Calculated properties

formula, space group, case, theory, remark, workfunction [eV]
Cu3Al, P63/mmc, "(10-10) surface, 8.9 Å film", MGGAC, -, 4.6
tetragonal LaIrSn3 (100) surface, No. 107, 4.8 Å film, optB88-vdW, -, 4.1
monoclinic TaV2N (001) surface, No. 12, 5.6 Å film, AM05, -, 2.8
tetragonal Ca2Pt2Pd2P3 (100) surface, No. 119, 4.1 Å film, HSE, doubtful, 4.2